Simulation summary

ZrWV2 in Fm-3m by DFT (r2SCAN) => density 9.832 g/cm³, mean distance to the nearest neighbour 2.745 Å, lattice constant a 6.338 Å, mean distance from the V site to its 8 nearest neighbours 2.745 Å
Hf2NbCN2 in Imm2 by DFT-PBEsol => density 11.93 g/cm³, mean distance to the nearest neighbour 2.222 Å, lattice constant a 3.180 Å, lattice constant b 4.491 Å, lattice constant c 9.552 Å, mean distance from the Nb site to its 6 nearest neighbours 2.255 Å
CaBeSi in F-43m by DFT (r2SCAN) => density 2.068 g/cm³, mean distance to the nearest neighbour 2.720 Å, lattice constant a 6.282 Å, mean distance from the Be site to its 4 nearest neighbours 2.720 Å
Au3In4 in Cmmm by DFT (r2SCAN) => density 10.72 g/cm³, mean distance to the nearest neighbour 2.791 Å, lattice constant a 6.493 Å, lattice constant b 11.10 Å, lattice constant c 4.516 Å, mean distance from the Au site to its 12 nearest neighbours 3.279 Å